First-principles data

Compound, System, Theory, Remark, Result
isolated neutral Na–Cs atom pair, "lowest state found, E(AB) − E(A) − E(B)", scalar-relativistic MP2, not checked against measurements; the basis may hold a barely bound electron too tightly, interatomic potential at 0.35 Å 3025.2 eV
isolated neutral Ne–Fe atom pair, "lowest state found, E(AB) − E(A) − E(B)", scalar-relativistic LDA, not checked against measurements, interatomic potential at 1.6 Å 2.137 eV; interatomic potential at 1.8 Å 0.788 eV; interatomic potential at 2 Å 0.296 eV; interatomic potential at 2.2 Å 0.106 eV; interatomic potential at 2.4 Å 0.026 eV; interatomic potential at 2.6 Å -0.009 eV
an isolated pair of neutral Hg atoms, "lowest electronic state found, relative to the separate atoms", scalar-relativistic LDA, not checked against measurements, interatomic potential at 2.8 Å -0.176 eV; interatomic potential at 3 Å -0.222 eV
isolated neutral As–Y atom pair, "lowest state found, E(AB) − E(A) − E(B)", scalar-relativistic Hartree-Fock, not checked against measurements, interatomic potential at 1.3 Å 50.33 eV; interatomic potential at 1.4 Å 34.41 eV; interatomic potential at 1.5 Å 23.27 eV; interatomic potential at 1.6 Å 15.61 eV; interatomic potential at 1.8 Å 6.643 eV; interatomic potential at 2 Å 2.218 eV
isolated neutral Kr–Os atom pair, "lowest state found, E(AB) − E(A) − E(B)", scalar-relativistic ωB97M-V, "not checked against measurements; lacks spin-orbit coupling, which matters here", interatomic potential at 1.1 Å 143.9 eV; interatomic potential at 1.2 Å 92.52 eV; interatomic potential at 1.3 Å 60.25 eV; interatomic potential at 1.4 Å 39.61 eV; interatomic potential at 1.5 Å 26.25 eV; interatomic potential at 1.6 Å 17.54 eV
isolated neutral Ni–Hf atom pair, "lowest state found, E(AB) − E(A) − E(B)", scalar-relativistic Hartree-Fock, not checked against measurements, interatomic potential at 0.3 Å 10956.9 eV; interatomic potential at 0.35 Å 7226.9 eV; interatomic potential at 0.4 Å 4857.0 eV; interatomic potential at 0.45 Å 3371.3 eV; interatomic potential at 0.5 Å 2407.6 eV; interatomic potential at 0.6 Å 1290.1 eV
an isolated pair of neutral Rb and Ag atoms, "lowest electronic state found, relative to the separate atoms", scalar-relativistic LDA, not checked against measurements, interatomic potential at 1.3 Å 51.46 eV; interatomic potential at 1.4 Å 33.50 eV; interatomic potential at 1.5 Å 21.69 eV; interatomic potential at 1.6 Å 13.89 eV; interatomic potential at 1.8 Å 5.273 eV; interatomic potential at 2 Å 1.394 eV
isolated neutral He–Li atom pair, "lowest state found, E(AB) − E(A) − E(B)", scalar-relativistic r2SCAN, not checked against measurements, interatomic potential at 0.6 Å 22.66 eV; interatomic potential at 0.7 Å 14.04 eV; interatomic potential at 0.8 Å 8.736 eV; interatomic potential at 0.9 Å 5.467 eV; interatomic potential at 1 Å 3.457 eV; interatomic potential at 1.1 Å 2.225 eV
single gas-phase pair of neutral Rh atoms, "lowest state found, E(AB) − E(A) − E(B)", scalar-relativistic CCSD(T), not checked against measurements, interatomic potential at 1 Å 192.2 eV; interatomic potential at 1.1 Å 116.3 eV; interatomic potential at 1.2 Å 70.53 eV; interatomic potential at 1.3 Å 42.56 eV; interatomic potential at 1.4 Å 25.21 eV; interatomic potential at 1.5 Å 14.11 eV
isolated neutral S–Ga atom pair, "lowest state found, E(AB) − E(A) − E(B)", scalar-relativistic CCSD(T), not checked against measurements, interatomic potential at 0.2 Å 9372.2 eV; interatomic potential at 0.25 Å 5840.3 eV; interatomic potential at 0.3 Å 3776.0 eV; interatomic potential at 0.35 Å 2540.5 eV; interatomic potential at 0.4 Å 1782.7 eV; interatomic potential at 0.45 Å 1299.9 eV
single gas-phase pair of neutral Zr atoms, "lowest state found, E(AB) − E(A) − E(B)", scalar-relativistic ωB97M-V, not checked against measurements, interatomic potential at 0.8 Å 492.2 eV; interatomic potential at 0.9 Å 310.3 eV; interatomic potential at 1 Å 197.0 eV; interatomic potential at 1.1 Å 124.5 eV; interatomic potential at 1.2 Å 78.91 eV; interatomic potential at 1.3 Å 49.17 eV
isolated neutral He–Pd atom pair, "lowest state found, E(AB) − E(A) − E(B)", scalar-relativistic ωB97M-V, not checked against measurements, interatomic potential at 0.3 Å 812.4 eV; interatomic potential at 0.35 Å 562.9 eV; interatomic potential at 0.4 Å 395.5 eV; interatomic potential at 0.45 Å 282.2 eV; interatomic potential at 0.5 Å 204.7 eV; interatomic potential at 0.6 Å 113.0 eV
isolated neutral Na–Ba atom pair, "lowest state found, E(AB) − E(A) − E(B)", scalar-relativistic Hartree-Fock, not checked against measurements, interatomic potential at 0.5 Å 1162.8 eV; interatomic potential at 0.6 Å 693.3 eV; interatomic potential at 0.7 Å 428.1 eV; interatomic potential at 0.8 Å 265.5 eV; interatomic potential at 0.9 Å 168.9 eV; interatomic potential at 1 Å 112.3 eV
an isolated pair of neutral H and Rh atoms, "lowest electronic state found, relative to the separate atoms", scalar-relativistic r2SCAN, not checked against measurements, interatomic potential at 1.2 Å -1.364 eV; interatomic potential at 1.3 Å -2.357 eV
isolated neutral Al–Ge atom pair, "lowest state found, E(AB) − E(A) − E(B)", scalar-relativistic ωB97M-V, not checked against measurements, interatomic potential at 1.8 Å 1.199 eV; interatomic potential at 2 Å -0.930 eV; interatomic potential at 2.2 Å -1.963 eV
isolated neutral Si–Tl atom pair, "lowest state found, E(AB) − E(A) − E(B)", scalar-relativistic CCSD(T), "not checked against measurements; lacks spin-orbit coupling, which matters here", interatomic potential at 1.6 Å 10.23 eV; interatomic potential at 1.8 Å 3.594 eV; interatomic potential at 2 Å 0.618 eV; interatomic potential at 2.2 Å -1.088 eV; interatomic potential at 2.4 Å -1.820 eV